First-principles data

compound, case, functional, remark, transition-state energy (relative to the separated reactants) [eV]
OH-terminated amorphous SiO2 (4.1 OH nm⁻²), "reaction [C7H17NO2Si]H* + HfCl4 → [C7H17NO2Si]HfCl3* + HCl at a full inhibitor layer of (3-aminopropyl)triethoxysilane (bound by APTES + H* → SiC7H18NO2* + C2H6O; 1.4 per nm²), A = 1.45 nm² per cell", r2SCAN+rVV10, "not checked against measurements; from a constrained structure, not a true saddle; one patch of a glass that a learned potential made; the products lie above the transition state; the slab has a lower form", 0.31